When Lu6Ni2Ga [Immm] (r2SCAN structure, axes a < b < c) is calculated with HSE06, the mean Fermi velocity v$_F$ is 2.88 ×10⁵ m/s. We ran harmonic transition-state theory on RPBE//rev-vdW-DF2 on dissociation of adsorbed Rh(CH$_2$CHCH) into Rh* and CH$_2$CHCH* on Rh(211) (remark: the saddle has no imaginary mode on a rigid slab) and found that its log₁₀ of the forward rate constant k$_f$ (s⁻¹) at 200 °C is 7.9, its log₁₀ of the forward rate constant k$_f$ (s⁻¹) at 300 °C is 8.7, its log₁₀ of the forward rate constant k$_f$ (s⁻¹) at 400 °C is 9.3 and its log10 of the backward rate constant in site⁻¹ s⁻¹ at 300 °C and unit coverages is 11.5. When the reaction HBr(g) → Br(surface) + 1/2 H2(g) on initially clean Cu(110) after adsorption of 11.2 Br atoms per nm² (surface unit cell of 0.72 nm²) is calculated with rev-vdW-DF2//r²SCAN+rVV10 (remark: r2SCAN+rVV10 missed its lab check; a rebuilt layer, which a real surface needn't reach), the mean energy of reaction for building up this coverage from zero is -1.04 eV. We ran ωB97M-V//ωB97X-D3(BJ) on gaseous ZnH(NH2) (name: amidohydridozinc) (remark: not checked against measurements; more diffuse functions might bind the anion more; the ion is at best metastable) and found that its adiabatic electron affinity (AEA) is -0.42 eV and its anion vertical detachment energy is 0.18 eV. When a free-standing (110) film of 8 cation layers cut from monoclinic (P21/c) HfO2 (with 1 × (O replaced by 2 F) on each face per 38 Å² cell) is calculated with r²SCAN+rVV10 (remark: not checked against measurements; the k-mesh can miss a band edge), the ionization energy averaged over both surfaces is 8.38 eV, the E$_{vac}$ − E$_{CBM}$ averaged over both faces is 3.77 eV and the calculated bandgap energy (counting any surface states) is 4.60 eV. We ran r²SCAN on an O atom (bonded to 1 In and 2 Zn at 1.89 to 2.09 Å) in amorphous InGaZnO$_4$ quenched at 3 K/ps (melt-quench model no. 1, without defects) (remark: such values missed their lab check; a learned potential made the glass) and found that its ¹⁷O C_Q is 3.49 MHz and its η$_Q$ is 0.31. We ran ωB97M-V//ωB97X-D3(BJ) on the reactant complex of the gas-phase ligand exchange MoO2Br2 + SiH3N(CH3)2 → MoO2(N(CH3)2)Br + SiH3Br (singlet) (remark: not checked against measurements) and found that its relative enthalpy ΔH at 298 K (isolated reactants taken as zero) is -58.1 kJ/mol. When the surface reaction CH$_3$NC(CH$_3$)NC* + O* ⟶ CH$_2$NC(CH$_3$)NC* + OH* on the Ru(10$\bar{1}$5) slab is calculated with RPBE//rev-vdW-DF2 (remark: not checked against measurements), the Δ$_r$E for separately adsorbed species is 0.20 eV. When BHCl* → BCl* + H* on W(110) is calculated with rev-vdW-DF2, the B–H distance in the transition state, breaking bond is 1.68 angstrom, the TS imaginary mode frequency with a frozen slab (absolute value) is 544 cm⁻¹, the net charge on the adsorbate at the saddle point (Bader partitioning) is -0.84 e and the ZPE correction to E$_a$,fwd is -0.08 eV. We ran r²SCAN + T-matrix and Boltzmann transport on a sulfur substitutional in diamond cubic silicon [No. 227] (q = +1, 1 unpaired spin, defect density 1e20 cm⁻³, without phonon-carrier scattering) (remark: this method missed its lab check on dopants that give free carriers; leaves out scattering by the defect's spin or reorientation) and found that its drop in κ$_{lat}$ at T = 300 K is 63 % and its defect contribution to the thermal resistivity at 300 K is 10 m K/kW. We ran rev-vdW-DF2//r²SCAN+rVV10 on the reaction Mo(NtBu)2(NMe2)2 → Mo(NtBu)2(NMe2)* + NMe2* (Mo(NtBu)2(NMe2)2 = bis(tert-butylimido)bis(dimethylamido)molybdenum) at a full inhibitor layer of pyridine (bound by pyridine → C5H4N* + ½ H2; 4.5 per nm²) on pristine TiN(100) (1.78 nm² surface unit cell) (remark: not checked against measurements; a structure isn't fully relaxed; from a constrained structure, not a true saddle) and found that its apparent barrier (transition state vs. separated reactants) is 3.64 eV, its activation barrier from the adsorbed state is 4.25 eV and its change in transition-state energy on inhibition, inhibited minus uninhibited, most favourable site on each surface is 5.82 eV. When a nitrogen substitutional on antimony in zinc-blende gallium antimonide is calculated with r²SCAN+rVV10 (remark: this charge state isn't settled), the nitrogen Bader net charge at a total defect charge of 0 is -1.44 e. We ran r²SCAN on r²SCAN+rVV10 geometries on the reaction Si-CH3 + HCl → Si-Cl + CH4 of one molecule with one Si-CH3 bond in OSG (SiCOH) with one methyl group per three Si atoms (modeled as Si$_{30}$C$_{10}$O$_{55}$H$_{30}$) (a single 1.84 Å bond, picked for its low product energy, between the attacked Si (bound to 3 O, 1 C) and the leaving C (bound to 3 H, 1 Si, angles to the bond 111°, 111°, 111°)) (remark: the same calculation in r2SCAN+rVV10 missed its lab check on reaction energies; the glass is a bond-switching model) and found that its reaction energy E$_{rxn}$ (w.r.t. the isolated molecule and bare glass, by-product outgassed, negative if downhill) is -1.04 eV. When an In atom (neighbours O at 2.07, 2.11, 2.13, 2.16 and 2.20 Å; nearest metal Zn at 2.97 Å; 4.69 Å from the defect) at an O vacancy (charge +1; the missing O was bonded to 2 Ga and 1 Zn; nearest metals Zn at 1.8 Å, Ga at 1.8 Å, Ga at 2.9 Å, Ga at 3.2 Å and Ga at 3.2 Å) in amorphous phase of In-Ga-Zn-O with 1:2:1 cation stoichiometry is calculated with r²SCAN (remark: a learned potential made the glass; this form is never the stable one in HSE06), the integrated s spin density within the atom's PAW sphere is 0.002 electrons, the p-electron spin moment of the atom within its PAW sphere is 0.002 electrons and the d-orbital spin population in the atom's PAW sphere is 0.001 electrons. When a boron substitutional on silicon next to a boron substitutional on silicon in α-quartz silica [No. 154] (most stable configuration of each charge state) is calculated with r²SCAN (remark: the pair may not be bound; not checked against measurements), the (-/2-) level relative to the valence band maximum is 3.09 eV, the linear pressure coefficient of ε(-1/-2) − E$_{VBM}$ is -13 meV/GPa and the pressure coefficient of the depth of the (-1/-2) charge transition level below the conduction band edge is 106 meV/GPa. We ran r²SCAN-D4//ωB97X-D3(BJ) on the electron-induced dipolar dissociation of gaseous MnO(OH) into O⁻ and Mn(OH)⁺ (remark: not checked against measurements) and found that its 0 K thermochemical threshold energy is 10.52 eV. We ran rev-vdW-DF2//r²SCAN+rVV10 on PH$_3$ adsorbed on the clean GaAs(110) surface (molecular adsorption, coverage 0.74 nm⁻²) (remark: the same calculation in r2SCAN+rVV10 missed its lab check) and found that its adsorption energy E$_{ads}$ (negative = exothermic) is -0.66 eV. When Mo(NH)(CO)2* → Mo(CO)2* + NH* on the Mo/N-terminated β-Mo2N(001) surface is calculated with rev-vdW-DF2, the Mo–N distance in the transition state, breaking bond is 2.86 angstrom, the TS imaginary mode frequency with a frozen slab (absolute value) is 253 cm⁻¹, the net charge on the adsorbate at the saddle point (Bader partitioning) is -1.56 e and the ZPE correction to E$_a$,fwd is -0.04 eV. When tetrakis(dimethylamido)zirconium adsorbed on a full inhibitor layer of bis(dimethylamino)dimethylsilane (bound by SiMe2(NMe2)2 + H* → SiC4H12N* + C2H7N; 2.3 per nm²) on hydroxylated ($\bar{1}$11) surface of monoclinic ZrO$_2$, with 4.5 bridging OH groups per nm² (1.33 nm² surface unit cell) is calculated with transition-state theory on ωB97M-V//r²SCAN+rVV10 (remark: not checked against measurements; the reference layer relaxed to a lower form; with estimated vibrations), the lg(k$_{des}$/s⁻¹), molecular desorption, T = 150 °C is 12.0. When an isolated slab of 6 cation layers cleaved from bulk α-Ga$_2$O$_3$ (corundum, R$\bar{3}$c) along the (11$\bar{2}$0) plane (indexed with a = 5.0 Å, b = 5.0 Å, c = 13.4 Å, coverage of 2 HF per 39 Å² on each surface) is calculated with r²SCAN+rVV10 (remark: not checked against measurements), the mean d(cation–F) for 1-coordinate F at the surface is 1.82 angstrom, the average net Bader charge of F with 1 cation neighbor at the surface is -0.76 e, the mean bond length of surface fluorine with 2 cation neighbours is 1.96 angstrom, the ⟨q$_{Bader}$⟩ of surface F_2c is -0.76 e, the mean bond length of surface oxygen with 3 cation neighbours is 1.92 angstrom and the ⟨q$_{Bader}$⟩ of surface O_3c is -1.26 e. We ran PBEsol ΔSCF on HSE06 geometries on an O atom (bonded to 1 Si at 1.63 Å and 2 In at 2.21 to 2.31 Å; 0.5 Å into the amorphous InGaZnO4 from the interface) in a stack of bilayer of a-SiO$_2$ on top of a-InGaZnO$_4$ (remark: atoms' shifts narrowly missed their lab check; one small model of the interface) and found that its core-level shift (CLS) of O 1s from its mean binding energy at interior sites of the amorphous InGaZnO$_4$ is 0.27 eV, its initial-state ΔBE(O 1s) vs. mean line in the a-InGaZnO$_4$ interior is -0.40 eV and its final-state part of the O 1s CLS (vs. a-InGaZnO$_4$ interior mean) is 0.67 eV. We ran r²SCAN on an O atom (bonded to 4 In; 3.28 Å from the defect) at an O vacancy holding one H (charge +1; as H on metal; the missing O was bonded to 4 In; nearest metals In at 2.1 Å, In at 2.2 Å, In at 2.6 Å, In at 3.0 Å and In at 3.5 Å) in amorphous oxide of In and Zn in the atomic ratio 2:1 (remark: such values missed their lab check; a learned potential made the glass) and found that its ¹⁷O C_Q is 1.45 MHz and its η$_Q$ is 0.30. We ran HSE06 on a cobalt substitutional on titanium in tetragonal barium titanate (atoms exchanged with reservoirs of the pure elements) (remark: the perfect host is probably unstable at 0 K; a hybrid suits this metal reservoir poorly; not checked against measurements) and found that its ΔH$_f$ (E$_F$ = E$_{VBM}$ + E$_g$/2) is 6.11 eV, its favored charge state for the Fermi level at the gap center is -2 e, its E$_f$(q = +3, E$_F$ = E$_{VBM}$) is 6.21 eV, its E$_f$(q = -1, E$_F$ = E$_{VBM}$) is 8.23 eV, its E$_f$(q = -2, E$_F$ = E$_{VBM}$) is 9.48 eV and its E$_f$(q = -3, E$_F$ = E$_{VBM}$) is 12.75 eV. When N_O + H near the interface of amorphous Al$_2$O$_3$ on amorphous InGaZnO$_4$ (d$_{int}$ = 2.5 Å (in a-InGaZnO$_4$, from interface #1)) is calculated with HSE06 (remark: one site in one model; a nearby site is lower; a lower state of another sort isn't counted; includes a wider rearrangement of the stack; the passivant doesn't stay bonded at the defect; its depth differs with its charge; not checked against measurements), the binding energy E$_b$ referenced to an isolated H atom, positive for a bound state, with the defect charge unchanged at +2 is 3.53 eV.